Li3DyEr2Te6 [C2/m, monoclinic] / r2SCAN+rVV10 shifted to the HSE06 gap / static index of refraction (electronic only): 2.76 / clamped-ion dielectric permittivity ε(∞): 7.63 / n at 589 nm: 3.12 / birefringence Δn at long wavelengths: 0.136 / birefringence at 589 nm: 0.262 / photon energy at which the direct absorption coefficient reaches 1 μm⁻¹: 2.86 eV
CuC2O4·3H2O [Pcca, orthorhombic] / r2SCAN+rVV10 / electron mass parallel to the a-axis: 25 m0
La2CuZn3 [Fmmm, orthorhombic] / DFT-r2SCAN / average volume of lanthanum atoms by Bader partitioning: 23.4 Å³ / average volume of copper atoms by Bader partitioning: 21.1 Å³ / average volume of zinc atoms by Bader partitioning: 21.6 Å³
double perovskite Cs2LiLuCl6 / r2SCAN+rVV10 shifted to the HSE06 gap / photon energy at which the direct absorption coefficient reaches 10 μm⁻¹: 7.01 eV / optical absorption coefficient for vertical transitions at a wavelength of 589 nm: 0.00 per μm / ideal solar cell efficiency for a 0.5 μm thick absorber with direct absorption only: 0.0 %